Computed values

[DFT (r2SCAN)] ScMoO4 (space group Pbcn): E_form = -2.82 eV per atom
[DFT (r2SCAN)] Hf2(CN2)N2 (space group P-3m1): E_form = -1.31 eV per atom